Calculations on LaNi5Al2 [I4/mmm] with PET-OMat-S (machine-learned potential) yield a G_VRH of 38.73 GPa, a Young's modulus E in the Hill approximation of 104.6 GPa, a single-crystal elastic constant C11 of 187.4 GPa, a single-crystal elastic constant C12 of 65.06 GPa, a single-crystal elastic constant C13 of 97.31 GPa and a single-crystal elastic constant C33 of 158.9 GPa.